Computed values

Task: estimate the GGA-PBEsol result for the (110) ZrTi₂Mn surface [P4/mmm] (thickness t = 8.5 Å).
Answer: surface formation energy 2.0 J/m2

Q: What does SCAN+rVV10 give for the (11-20) surface of Ni3Ag3Sn2 [R-3m] (10.9 Å film) (remark: doubtful: it includes the strain energy of another functional's geometry)?
A: The surface formation energy is 1.3 J/m2.

Q: What does WC give for the (010) surface of NbMo5 [C2/m] (8.9 Å film)?
A: The E_vac − E_F is 4.2 eV.

Task: estimate the HSE result for substitutional Au on the Pt site (Au_Pt) in BaCaPtAl [R3m] (14.3% Au doping).
Answer: near-Fermi-level density of states (DOS, window half-width ≈ 0.4 eV) 0.746 states/eV per atom

Q: What does mBEEF give for neutral interstitial Hf (Hfᵢ) in HfTe₂ (hafnium ditelluride) [P6₃mc] (24 atoms per supercell)?
A: The near-Fermi-level density of states (DOS, window half-width ≈ 0.4 eV) is 0.422 states/eV per atom.

Task: estimate the DFT-LDA result for Pb substituting for B in Mg3BN3 [P4/mmm] (1 in 8) (remark: doubtful).
Answer: total magnetic moment per cell 0.340 μB and largest single-site spin moment (m_max) 0.110 μB

Task: estimate the r²SCAN result for MgSn2O3 [C2/m].
Answer: median optical transition energy E_med 5.123 eV

Task: estimate the HSEsol result for MgCd₂SSe₂ [Immm].
Answer: theoretical VBM–CBM gap 1.0 eV

Q: What does HSE give for the (010) surface of HfZr3Nb [P-1] (7.0 Å film) (remark: doubtful: it includes the strain energy of another functional's geometry)?
A: The surface formation energy is 1.7 J/m2.

Q: What does HSE give for the (100) AuSnSb₂ surface [Cmmm] (thickness t = 5.9 Å)?
A: The theoretical VBM–CBM gap is 0.0 eV.

Task: estimate the GGA-PBEsol result for Bi substituting for Te (next to 4 Cd) in Cd4HgZnTe6 [R3] (1 in 12) (remark: doubtful).
Answer: total magnetic moment per cell 0.483 μB and largest single-site spin moment (m_max) 0.097 μB

Task: estimate the PET-OMat-S (machine-learned potential) result for a neutral Sr-on-Ba antisite defect (Sr_Ba) (site 1 of 2) in Ba₂SrPbSe₄ [P2/m] (32-atom supercell, referenced to the pure elements).
Answer: formation energy E_f 0.0 eV

Task: estimate the GGA-PBEsol result for substitutional Nb on the Mo site (Nb_Mo) (site 3 of 3) in WMo₆ [I4/mmm] (16.7% Nb doping).
Answer: near-Fermi-level density of states (DOS, window half-width ≈ 0.4 eV) 0.541 states/eV per atom

Task: estimate the r²SCAN result for substitutional Pb on the In site (Pb_In) (6-fold site) in ordered Mg₀.₅Cd₀.₅In₂O₄ [C2/m] (1 out of 8).
Answer: substitution energy 2.7 eV

Q: What does HSE give for a neutral vacant Ir site (Vac_Ir) in TiIrO₄ [Pmn2₁] (48-atom supercell, referenced to the pure elements) (remark: doubtful: it includes the strain energy of another functional's geometry)?
A: The formation energy E_f is 4.2 eV.

Task: estimate the HSE result for the (11-20) surface of MgZrO₃ (magnesium zirconate) [R-3] (thickness t = 10.7 Å).
Answer: surface formation energy 1.6 J/m2

Task: estimate the DFT-LDA result for MgSc3N [P1].
Answer: near-Fermi-level density of states (DOS, window half-width ≈ 0.4 eV) 1.021 states/eV per atom

Q: What does HSE give for a neutral vacant Mg site (Vac_Mg) (6-fold site) in ordered Mg₁.₅Zn₀.₅SnO₄ [Imm2] (28-atom supercell, referenced to the pure elements) (remark: doubtful: it includes the strain energy of another functional's geometry)?
A: The formation energy E_f is 9.2 eV.

Q: What does GGA-PBEsol give for substitutional Au on the Co site (Au_Co) (next to 6 Co and 6 Ru) in Ru₂IrCo₂ [R3m] (7.14% Au doping)?
A: The near-Fermi-level density of states (DOS, window half-width ≈ 0.4 eV) is 1.285 states/eV per atom, the spin polarization near E_F is -6.02 %, the total magnetic moment per cell is 14.3 μB and the largest single-site spin moment (m_max) is 1.255 μB.

Task: estimate the HSE06+D3 result for a sheet of ZrSn2Se6 [R-3] (3 layers).
Answer: theoretical smallest direct gap 1.155 eV

Q: What does HSE give for half-Heusler HoAuPb?
A: The theoretical VBM–CBM gap is 0.0 eV.

Task: estimate the GGA-PBEsol result for a neutral Sc interstitial in Sc2Mn2CSi2 [I4/mmm] (35-atom cell) (remark: doubtful).
Answer: total magnetic moment per cell 3.532 μB

Q: What does GGA-PBEsol give for the (101) surface of W5Mo [P4/mmm] (12.0 Å film)?
A: The E_vac − E_F is 4.2 eV.

Q: What does WC give for Ag substituting for Mg in MgTiFe4 [F-43m] (1 in 4) (remark: doubtful)?
A: The near-Fermi-level density of states (DOS, window half-width ≈ 0.4 eV) is 0.938 states/eV per atom, the spin polarization near E_F is -17.78 %, the total magnetic moment per cell is 26.84 μB and the largest single-site spin moment (m_max) is 2.013 μB.